Computed values

## stannite Cu2CdGeSe4 (space group I-42m)
PET-OMAD-S (machine-learned potential) results
shear modulus (VRH average): 22.41 GPa
Hill Young's modulus EH: 60.09 GPa
c11: 82.89 GPa
c12: 55.41 GPa
c13: 53.85 GPa
c33: 75.45 GPa

## LaAl4 (space group I4/mmm)
LDA results
average volume per atom: 20.3 Å³ per atom